When Zn$_{2}$Sn$_{2}$P$_{2}$BiSb (No. 1) is calculated with DFT-PBEsol, the V/N is 26.8 Å³/atom.
We ran DFT-HSE06 on MnFeCo$_{3}$NiPd$_{2}$ (No. 12) and found that its net magnetic moment μ is 1.87 μ_B/atom.
When YScNb$_{2}$O$_{8}$ (No. 82) is calculated with DFT-HSE06, the onset of the high-absorption region (α ≥ 10/μm) is 5.588 eV, the reflectance at 589 nm is 13.76 %, the refractive index n (λ = 589 nm) is 2.179, the extinction coefficient at 589 nm is 0.000, the refractive index n (λ = 193 nm) is 2.872 and the extinction coefficient at 193 nm is 0.881.
When neutral helium in an interstitial position in Y$_{8}$PTe$_{4}$Se$_{3}$ (No. 166) (32-atom supercell, referenced to the pure elements) is calculated with PET-MAD-S 1.6 (machine-learned potential), the defect formation enthalpy ΔH$_{f}$ is 1.53 eV.
We ran r2SCAN+rVV10 on a neutral manganese interstitial in Zr$_{6}$MnSi$_{2}$ (No. 157) (simulation box of 27 atoms) and found that its electronic DOS in a window of about ±0.4 eV centered on the Fermi energy is 0.842 states/eV per atom.
When a (100)-cut slab of CaAl$_{2}$Te$_{4}$ (thickness ≈ 12 Å, indices referred to the ordered cell) is calculated with DFT-PBEsol, the ionisation energy is 5.56 eV.
When a neutral gallium interstitial in MgAu$_{8}$Ga$_{2}$ (No. 2) (33-atom supercell, referenced to the pure elements) is calculated with r2SCAN+SOC (remark: doubtful: it includes the strain energy of another functional's geometry), the defect formation enthalpy ΔH$_{f}$ is 0.50 eV.
We ran DFT-HSE06 on the (101) surface plane of Ca$_{5}$Mg$_{4}$Y (No. 123) (15.2 Å thick) (remark: doubtful: it includes the strain energy of another functional's geometry) and found that its E$_{surf}$ is 0.67 J m⁻².
When the (11$\bar{2}$0) surface plane of MgCuAs (No. 156) (8.2 Å thick) is calculated with AM05, the ionisation energy is 4.20 eV.
We ran DFT-HSE06 on Al$_{8}$P$_{5}$Bi$_{2}$As (No. 6) and found that its theoretical VBM–CBM gap is 0.61 eV.
We ran DFT-r2SCAN on the (0001) surface of Mg2PtAl (P63/mmc) (12.9 Å film) and found that its ⟨d$_{NN}$⟩ is 2.669 Å, its geometric slab thickness excluding atomic radii is 11.32 Å and its shortest interatomic distance is 2.511 Å.
When a neutral indium-on-hafnium antisite in Hf$_{6}$InN (No. 148) (simulation box of 32 atoms) is calculated with DFT-r2SCAN, the electronic DOS in a window of about ±0.4 eV centered on the Fermi energy is 0.720 states/eV per atom.
We ran DFT-r2SCAN on a substitutional bismuth impurity at the sulfur site in Sr$_{2}$Fe$_{3}$O$_{3}$S$_{2}$ (No. 55) (1 of 8 replaced) and found that its unit cell dimension a is 7.518 Å, its lattice constant b is 10.31 Å, its lattice parameter c is 3.959 Å, its ⟨d⟩ from the doped site to its 4 NNs is 2.784 Å and its change in cell volume per atom is 2.920 %.
When the (11$\bar{2}$0) surface plane of LuTlS$_{2}$ (No. 166) (7.7 Å thick) is calculated with GAM (remark: doubtful: it includes the strain energy of another functional's geometry), the E$_{surf}$ is 0.52 J m⁻².
We ran BEEF-vdW on a neutral zinc vacancy (4-fold site) in Sr$_{2}$PtZn$_{3}$Ga$_{4}$ (No. 115) (simulation box of 30 atoms) and found that its electronic DOS in a window of about ±0.4 eV centered on the Fermi energy is 0.461 states/eV per atom.
When the (110) surface plane of Ti$_{2}$Pd$_{2}$GaSb (No. 122) (8.5 Å thick) is calculated with DFT-PBEsol, the E$_{surf}$ is 1.76 J m⁻².